Simulation summary

r2SCAN gives an O atom (bonded to 1 Ga and 3 Zn at 1.85 to 2.19 Å) in a-InGaZnO (In:Ga:Zn = 1:1:4) (non-defective cell, melt-quench realization 5) (remark: such values missed their lab check; a learned potential made the glass) a ¹⁷O NMR quadrupolar coupling parameter C_Q of -2.98 MHz and an asymmetry ηQ of the quadrupole coupling tensor of 0.55.